VSrI4 (P2/m) by PET-OMat-S+D3(BJ) (machine-learned potential) => energy of formation -1.32 eV per atom
NaKSe (P4/nmm) by PBEsol => bulk modulus 22 GPa
Hf6GaAs2 (P3) by HSE06 => calculated band gap 0.00 eV
TaMnAl2 (P4/mmm) by r2SCAN (remark: doubtful: it relaxed to a cell whose proportions differ from the given one's by over 8%) => bulk modulus 129 GPa